First-principles data

When neutral copper on the silver site (Cu_Ag) in CuAgAsO4 (space group I-4, No. 82) (28-atom cell, μi = μi(pure element)) is calculated with BEEF-vdW, the formation energy is -0.01 eV. When neutral copper on the aluminum site (Cu_Al) (next to 4 Al, 6 Cu and 2 Zr) in Al5Cu7Zr (space group C2, No. 5) (26-atom cell, μi = μi(pure element)) is calculated with hybrid DFT (HSE06) (remark: doubtful: it includes the strain energy of another functional's geometry), the formation energy is 0.85 eV. We ran DFT (r2SCAN) on a neutral vacant bismuth site (Va_Bi) (12-fold site) in Bi5Au3Sb (space group P31m, No. 157) (27-atom cell, μi = μi(pure element)) (remark: doubtful: it includes the strain energy of another functional's geometry) and found that its formation energy is 0.21 eV. When a neutral vacant nitrogen site (Va_N) (site 1 of 2) in Sc10Ge4N3 (space group I4/mmm, No. 139) (34-atom cell, μi = μi(pure element)) is calculated with DFT-PBEsol, the formation energy is 4.73 eV. When a neutral vacant phosphorus site (Va_P) (next to 3 Al and 1 In) in Al3In3P2Sb4 (space group P1, No. 1) (24-atom cell, μi = μi(pure element)) is calculated with r2SCAN+D3(BJ)-ATM, the formation energy is 3.22 eV. We ran SevenNet-0 (machine-learned potential) on a neutral vacant aluminum site (Va_Al) (site 2 of 2) in Al3In3B2N8 (space group Cmm2, No. 35) (32-atom cell, μi = μi(pure element)) and found that its formation energy is 7.58 eV. We ran DFT-PBEsol on neutral carbon in an interstitial position (C_i) in Pd4Pt4Fe (space group I4/mmm, No. 139) (27-atom cell, μi = μi(pure element)) and found that its formation energy is 1.53 eV. When neutral rhodium on the scandium site (Rh_Sc) in Rh6Sc2B (space group Fm-3m, No. 225) (36-atom cell, μi = μi(pure element)) is calculated with DFT (r2SCAN) (remark: doubtful), the formation energy is 3.77 eV. We ran hybrid DFT (HSE06) on a neutral Fe-on-Ir antisite in Fe3IrSi4 (space group R3) (32-atom cell, from the pure elements) (remark: doubtful: it includes the strain energy of another functional's geometry) and found that its formation energy is 1.56 eV. We ran hybrid DFT (HSE06) on a neutral vacant selenium site (Va_Se) (next to 3 Cd and 1 Hg) in HgCd3Se2Te2 (space group Pm, No. 6) (32-atom cell, μi = μi(pure element)) (remark: doubtful: it includes the strain energy of another functional's geometry) and found that its formation energy is 2.15 eV. When a neutral vacant palladium site (Va_Pd) in AuPd2 (space group I4/mmm, No. 139) (supercell of 27 atoms, under palladium-rich conditions) is calculated with r2SCAN+SOC, the formation energy is 1.22 eV. When a neutral In-on-Ga antisite (site 1 of 4) in MgIn2Ga9 (space group P4/mmm) (24-atom cell, from the pure elements) is calculated with DFT (r2SCAN) (remark: doubtful: it relaxed to a cell whose proportions differ from the given one's by over 8%), the formation energy is 0.32 eV.